Calculated properties

Formula & Symmetry & Case & Theory & Remark & E_surf [J/m^2] \\
\hline
InS4Se4Ta4(001) surface & F-43m & 15.6 Å film & PBEsol & - & 0.34 \\
TaVB4 & P6/mmm & (11-20) surface, 9.1 Å film & r2SCAN & - & 2.80 \\
Co2MoSi3(11-20) surface & R3m & 5.7 Å film & MACE-MPA-0 (machine-learned potential) & - & 1.85 \\
ScPdGa & Pnma & (001) surface, 3.7 Å film & MACE-MPA-0 (machine-learned potential) & - & 1.50 \\
Rh8Sn(001) surface & I4/mmm & 3.8 Å film & HSEsol & doubtful: it includes the strain energy of another functional's geometry & 2.48 \\
AuCuF6(010) surface & P21/c & 5.5 Å film & HISS & doubtful: it includes the strain energy of another functional's geometry & -0.14 \\
rock-salt AgCl(001) surface & Fm-3m & 8.2 Å film & r2SCAN & - & 0.23 \\
MoTa2(110) surface & I4/mmm & 9.1 Å film & EAM (force field) & - & 2.07 \\
Ga2InLaPt(100) surface & P4/nmm & 6.6 Å film & HSE06 & doubtful: it includes the strain energy of another functional's geometry & 1.06 \\
Cl6K2Pu(001) surface & C2/m & 12.0 Å film & HISS & doubtful: it includes the strain energy of another functional's geometry & 0.08 \\
Ca2Mg5Y(100) surface & I4/mmm & 10.7 Å film & HSE06 & doubtful: it includes the strain energy of another functional's geometry & 0.70 \\
SrCu3 & P63/mmc & (11-20) surface, 10.4 Å film & r2SCAN & - & 1.06 \\